rhombohedral Nb2InC (niobium indium carbide) (R-3m)
functional: PBEsol+DMFT
largest lasting magnetic moment of any d shell in the paramagnetic regime: 0.091 μB
highest instantaneous on-site magnetic moment of the d electrons: 1.702 μB
quasi-particle mass in units of the bare band mass: 1.080